H interstitial defect in a low-density amorphous InGaZnO4 network (4.75 g cm⁻³), net charge -1, bond lengths: H-Ga 1.71 Å, H-In 2.03/2.40 Å, closest H-O contact: 2.49 Å by r2SCAN meta-GGA (remark: a learned potential made the glass; this method's wavenumbers just missed their lab check) → highest harmonic wavenumber of H 1456 cm-1, Bader charge of H -0.50 e